At the ωB97X-D3(BJ) level, the gas-phase ligand exchange Cu(dmap)2 + SiH2Cl2 → CuH(dmap) + SiHCl2OCH(CH2N(CH3)2)(CH3) (dmap: 1-dimethylamino-2-propoxide) shows a change in entropy from reactants to products at 298 K and 1 bar of 17.9 J/(mol K) and a ΔZPVE from reactants to products of 1.5 kJ mol⁻¹. According to HSE06 on r2SCAN+rVV10 geometries, tetragonal P42/nmc ZrO$_{2}$ with Ga substituting 6.25% of the cation sites and charge-compensating vacancies on 1.56% of the O sites (clamped to the polar phase's (001) plane at 0% biaxial strain, in its own lowest orientation, one quasi-random Zr30Ga2O63 cell) (remark: the same calculation in r2SCAN+rVV10 missed its lab check) has a relative energy with respect to the ferroelectric Pca2_1 film of 4.4 meV per formula unit.